HfTe5 (hafnium pentatelluride), neutral Te vacancy (site 3 of 5) in a sheet, 30-atom cell, Hf-rich growth conditions by PBEsol -> formation energy E_f 0.8 eV
Pt9Sc2V [P4/mmm, No. 123], neutral C interstitial, 24-atom supercell, elemental reference states by PET-OMat-S (machine-learned potential) -> formation energy E_f 2.1 eV
Hf2SSe3 [P3m1, No. 156], neutral Se vacancy (site 2 of 3), 24-atom supercell, elemental reference states by r²SCAN+D3(BJ) -> formation energy E_f 4.2 eV
N4Ti2VZr [F222, No. 22], neutral Ti vacancy (site 1 of 2), 32-atom supercell, elemental reference states by MACE-MPA-0 (machine-learned potential) -> formation energy E_f 3.5 eV
BCo2LaP [I4mm, No. 107], neutral antisite B on the P sublattice, 25-atom supercell, elemental reference states by MACE-MPA-0 (machine-learned potential) -> formation energy E_f 1.5 eV
AlBN2 [P-4m2], neutral B interstitial, 32-atom cell, from the pure elements by MACE-MPA-0 (machine-learned potential) -> formation energy E_f 5.5 eV
BaCF2MnO3 [P6_3/m, No. 176], neutral Ba vacancy, 48-atom supercell, elemental reference states by PBEsol -> formation energy E_f 5.9 eV
paraelectric antimony sulfoiodide [Pnma, No. 62], neutral I vacancy, 24-atom supercell, elemental reference states by PET-MAD-S 1.6+D3(BJ) (machine-learned potential) -> formation energy E_f 1.9 eV